PdFe4Zr5 (space group #123) by r²SCAN → DOS at EF 0.78 per eV per atom
Zn4Au5Ni (space group #123) by r²SCAN → L* 88, a* 0.00, b* 13, C* 13